Simulation summary

According to r2SCAN+D3(BJ), BiPOS$_{2}$ in P4/nmm (at 3 GPa) has a ΔV/V$_{0}$ of -4.006 %.
According to DFT (r2SCAN), Bi$_{2}$Si$_{3}$O$_{9}$ in P6$_{3}$/m (at 6 GPa) has a ΔV/V$_{0}$ of -7.261 %.
According to DFT (r2SCAN), Pt$_{3}$AuSn$_{8}$ in R$\bar{3}$ (at 6 GPa) has a ΔV/V$_{0}$ of -5.531 %.
According to hybrid DFT (HSE06), LaLuAl$_{2}$O$_{6}$ in P$\bar{3}$m1 (at 20 GPa) has a ΔV/V$_{0}$ of -9.043 %.
According to DFT (r2SCAN), CdZnO2 in I41/amd (at 5 GPa) has a ΔV/V$_{0}$ of -2.833 %.
According to hybrid DFT (HSE06), Ga4Al3As7 in R3 (at 6 GPa) has a ΔV/V$_{0}$ of -6.693 %.
According to hybrid DFT (HSE06), SrZrTeO$_{6}$ in P312 (at 9 GPa) has a ΔV/V$_{0}$ of -8.485 %.
At the hybrid DFT (HSE06) level, LuAgMo$_{2}$O$_{8}$ in P$\bar{3}$m1 (at 10 GPa) shows a ΔV/V$_{0}$ of -13.34 %.
According to DFT (r2SCAN), Ba4O3 in R-3m (at 1 GPa) has a ΔV/V$_{0}$ of -2.204 %.
According to HSE06+D3, PtS$_{2}$ in R$\bar{3}$m (at 6 GPa) has a ΔV/V$_{0}$ of -10.94 %.
According to DFT (r2SCAN), La$_{3}$BiSe$_{2}$ in P$\bar{3}$m1 (at 1 GPa) has a ΔV/V$_{0}$ of -1.498 %.
According to DFT (r2SCAN), MAX-phase Ta$_{2}$GaC (at 16 GPa) has a ΔV/V$_{0}$ of -6.320 %.
According to DFT (PBEsol), CsPrS2 in R-3m (at 1 GPa) has a ΔV/V$_{0}$ of -2.332 %.
According to DFT (r2SCAN), Ni$_{2}$Ag$_{2}$In$_{5}$Bi in P3m1 (at 1 GPa) has a ΔV/V$_{0}$ of -1.419 %.
At the DFT (r2SCAN) level, Ga$_{4}$NP$_{3}$ in P3m1 (at 3 GPa) shows a ΔV/V$_{0}$ of -2.832 %.
At the hybrid DFT (HSE06) level, PbB$_{2}$ZrO$_{6}$ in R$\bar{3}$ (at 4 GPa) shows a ΔV/V$_{0}$ of -3.574 %.
At the DFT (PBEsol) level, Fe$_{2}$Ni$_{9}$As in P4/mmm (at 2.5 GPa) shows a ΔV/V$_{0}$ of -1.125 %.
According to DFT (PBEsol), FeCoPt in P63/mmc (at 3 GPa) has a ΔV/V$_{0}$ of -1.206 %.
At the DFT (r2SCAN) level, In$_{3}$Al$_{2}$P$_{3}$As$_{2}$ in R3m (at 4 GPa) shows a ΔV/V$_{0}$ of -4.916 %.
At the hybrid DFT (HSE06) level, Pb$_{2}$Mg$_{2}$SSe$_{3}$ in P4mm (at 3 GPa) shows a ΔV/V$_{0}$ of -5.174 %.
According to r2SCAN+D3(BJ), TiSe2 in R-3m (at 4 GPa) has a ΔV/V$_{0}$ of -9.086 %.
At the hybrid DFT (HSE06) level, Cs2SnCl2At2 in I4/mmm (at 1 GPa) shows a ΔV/V$_{0}$ of -6.407 %.
At the DFT (r2SCAN) level, CoAuSn in I4/mmm (at 3 GPa) shows a ΔV/V$_{0}$ of -2.129 %.
According to hybrid DFT (HSE06), In4Al3P5As2 in R3m (at 4 GPa) has a ΔV/V$_{0}$ of -4.769 %.